DFT results

A neutral oxygen vacancy (site 2 of 4) in Ta2ZrCaO8 (space group C2) (calculated in a cell of 24 atoms) was studied in PBEsol, where its average outward displacement of the defect's nearest neighbors equals 0.002 Å and its largest atomic shift in the host crystal equals 0.203 Å.

Within PBE, Zn3Cd2MgO6 (space group C2) is found to have a smallest interatomic separation of 1.992 Å.

Neutral silicon on the niobium site in NbSi3C4 (space group P3m1) (calculated in a cell of 32 atoms) was studied in PBEsol, where its density of states within about 0.4 eV of the Fermi energy equals 0.202 states/eV per atom.

A bromine substitutional on sulfur (site 4 of 4) in ordered SnSSe0.5Te0.5 (space group P1) (site fraction 1/8) was studied in MACE-MPA-0 (machine-learned potential) (remark: doubtful: it includes the strain energy of another functional's geometry), where its energy of substitution equals -0.48 eV.

Within vdW-DF-C09, an antimony substitutional on sulfur (site 4 of 4) in ordered W0.5Mo0.5STe (space group Pm) (doped with 12.5% antimony) is found to have a density of states within about 0.4 eV of the Fermi energy of 0.323 states/eV per atom.

RuTi2Sr3O9 (space group P-3m1) was studied in MACE-MPA-0 (machine-learned potential), where its mean atomic volume equals 12.4 Å^3/atom.

The (0001) surface of eta-TiNi3 (space group P63/mmc) (6.2 Å film) was studied in PBE (remark: doubtful), where its density of states within about 0.2 eV of the Fermi energy equals 0.829 states/eV per atom.

Within r2SCAN+rVV10, a zinc substitutional on aluminum (site 3 of 5) in Al5GaP3As3 (space group P3m1) (site fraction 1/20) is found to have an energy of substitution of 1.43 eV.

Within PBE, a thin (100)-oriented layer of ordered W0.6Mo0.4 (~13 Å thick ({211} of the parent cubic lattice), outermost W replaced by Nb) is found to have a density of states within about 0.2 eV of the Fermi energy of 0.777 states/eV per atom.

a (110)-oriented FeMnV2 surface (space group P4/mmm) (slab thickness = 8.0 Å) was studied in r2SCAN (remark: doubtful), where its E_surf equals 3.98 J m-2.

The (11-20) surface of VNbCN (space group P3m1) (4.3 Å film) was studied in PBEsol, where its density of states within about 0.2 eV of the Fermi energy equals 0.779 states/eV per atom.

a (0001)-oriented corundum-type In2O3 surface (space group R-3c) (slab thickness = 7.3 Å) was studied in PBEsol, where its E_surf equals 1.14 J m-2.

Within HSE06@PBE, Ge4BiSb3Te10 (space group Pm) (remark: doubtful: the k-points may have missed a band edge, or a crossing of bands) is found to have a theoretical band gap of 0.68 eV.

CoNiSi2 (space group Pmn21) was studied in PW91, where its density of states within about 0.2 eV of the Fermi energy equals 0.352 states/eV per atom.

Within PBEsol, a (100)-oriented ordered Ga0.2Al0.8As surface (space group I-4) (slab thickness = 18.0 Å) is found to have a valence band maximum below the vacuum level of 4.99 eV.

A neutral silicon vacancy in HfCo2Si2 (space group I4/mmm) (-1.5% biaxial epitaxial strain on (001) (ordered-phase indexing), 25-atom simulation cell) was studied in PBE, where its average outward displacement of the defect's nearest neighbors equals -0.149 Å and its largest atomic shift in the host crystal equals 0.197 Å.